Task: estimate the WC result for Fe3Au in Pm-3m.
Answer: average DOS within approximately ±0.2 eV of the Fermi level 0.995 states/eV per atom, average electron speed at the Fermi level 3.449 10⁵ m/s, spin polarization P close to the Fermi level -73.21 %, G_VRH 54.20 GPa, Young's modulus E in the Hill approximation 148.4 GPa and elastic tensor component C11 216.5 GPa